Computed values

Task: estimate the PBEsol result for MgCu2SbS4 (space group I-42m, #121) (remark: without LO-TO splitting).
Answer: highest phonon wavenumber at q = 0 (without LO–TO splitting) 344 cm^-1

Task: estimate the LDA result for FeSi-type chromium monogermanide.
Answer: magnetization M 0.00 Bohr magnetons per atom